According to PBEsol, ZnMn₂TiO₆ [#146] (+0.75% biaxial strain parallel to (0001)) (remark: doubtful) has a conduction-band effective mass of 1.94 m₀.
According to PET-OMat-S (machine-learned potential), Ba3V2O7 [I4/mmm] (remark: without LO-TO splitting) has a maximum zone-center phonon frequency (no LO-TO splitting) of 597 cm^-1.
According to r2SCAN, Ti₃TaAl₂N₂ [#156] has a lattice parameter along the a axis of 2.984 angstrom, a cell length c of 13.78 angstrom, a theoretical density of 6.355 g cm⁻³ and an average nearest-neighbor distance ⟨dNN⟩ of 2.275 angstrom.
At the r2SCAN+D3(BJ) level, Ga₂Te₂ClBr [#1] (ordered, space group P1) shows a conduction-band effective mass of 0.34 m₀.
At the PBEsol level, Ga₂B₃N₅ [#8] (+1.5% biaxial strain parallel to (010)) shows a conduction-band effective mass of 0.44 m₀.
According to optB88-vdW, Li₅Ge [#155] has an atomic volume of 16.2 Å³/atom.
At the SCAN level, PtNi₃Ge₂ [#99] shows a density of states within about 0.2 eV of the Fermi energy of 0.232 states/eV per atom.
According to WC, Ba₂NbO₄ [#139] (remark: doubtful: it includes the strain energy of another functional's geometry) has a formation energy from the elements of -2.85 eV/atom.